Calculated properties

excess boron atom in a-WSi₂, mean over cells / r2SCAN on a learned potential's geometries (remark: a learned potential made the glass; too high, as those sites weren't relaxed in DFT) / median ΔE of the other sites relative to the lowest-energy site 1.71 eV
excess oxygen atom in a-NbN, mean over cells / r2SCAN on a learned potential's geometries (remark: a learned potential made the glass; too high, as those sites weren't relaxed in DFT) / median ΔE of the other sites relative to the lowest-energy site 3.02 eV
an extra F atom in amorphous TaC, mean over cells / r2SCAN on a learned potential's geometries (remark: a learned potential made the glass; too high, as those sites weren't relaxed in DFT) / median ΔE of the other sites relative to the lowest-energy site 3.56 eV
excess carbon atom in a-Ti₄₇N₃₃O₂₀, mean over cells / r2SCAN on a learned potential's geometries (remark: a learned potential made the glass; too high, as those sites weren't relaxed in DFT) / median ΔE of the other sites relative to the lowest-energy site 4.00 eV